* free-standing (111) slab of monoclinic (P21/c) Hf0.5Zr0.5O2 with 5 cation layers, clean slab, biaxial strain ε = -1.5%, Hf planes alternating with Zr planes: r2SCAN+rVV10 (remark: the same calculation in HSE06 missed its lab check; the k-mesh can miss a band edge) ionisation energy (from the bulk band edge, face with the higher vacuum level) 7.47 eV, ionisation energy (from the bulk band edge, face with the lower vacuum level) 7.43 eV
* a free-standing (001) film of 6 cation layers cut from non-polar orthorhombic (Pbcn) ZrO2, indexed on a 5.0 × 5.6 × 5.2 Å cell, with 1 H2O taken up on each face per 28 Å² cell: r2SCAN+rVV10 (remark: not checked against measurements; the Pbcn crystal isn't quite a minimum; it may have no barrier to the lower form; sensitive to the arrangement of H; only metastable; the k-mesh can miss a band edge) ionisation energy (mean of both faces) 6.59 eV, electron affinity (mean of both faces) 2.19 eV, calculated band gap (counting any surface states) 4.40 eV